{"compound": "VMo4Ir5", "space_group": "P4/mmm", "method": "r²SCAN", "compression modulus [GPa]": 326}
{"compound": "Ti6PtAu", "space_group": "Pm-3", "method": "r²SCAN", "compression modulus [GPa]": 153}
{"compound": "NiAu2GaO6", "space_group": "C2/c", "method": "r2SCAN+U", "compression modulus [GPa]": 158}
{"compound": "Ni3S4", "space_group": "Fd-3m", "method": "r²SCAN", "compression modulus [GPa]": 101}
{"compound": "SrAlSnH", "space_group": "P3m1", "method": "r²SCAN", "compression modulus [GPa]": 45}
{"compound": "La6PTe5", "space_group": "C2/m", "method": "r2SCAN+rVV10", "compression modulus [GPa]": 61}
{"compound": "YTa6Sn6", "space_group": "P6/mmm", "method": "r²SCAN", "compression modulus [GPa]": 138}
{"compound": "ErNiIn", "space_group": "P-62m", "method": "r²SCAN", "compression modulus [GPa]": 98}
{"compound": "Hg3Ta2(SO4)F10", "space_group": "Fdd2", "method": "r2SCAN+rVV10", "compression modulus [GPa]": 30}
{"compound": "MgSc2HfS6", "space_group": "R3", "method": "r²SCAN", "compression modulus [GPa]": 84}
{"compound": "CrF3", "space_group": "R-3c", "method": "r2SCAN+U", "compression modulus [GPa]": 44, "observed": "bulk modulus 29.2 GPa"}
{"compound": "Ca4TbO(BO3)3", "space_group": "Cm", "method": "r²SCAN", "compression modulus [GPa]": 110}
{"compound": "Sc3PSe2", "space_group": "C2/m", "method": "r²SCAN", "compression modulus [GPa]": 90}
{"compound": "SrSbAsO6", "space_group": "P312", "method": "r²SCAN", "compression modulus [GPa]": 113}
{"compound": "ordered Ba0.25Sr0.75Pd2", "space_group": "R3m", "method": "r²SCAN", "compression modulus [GPa]": 88}
{"compound": "BiAs3", "space_group": "R-3m", "method": "r2SCAN+rVV10", "compression modulus [GPa]": 41}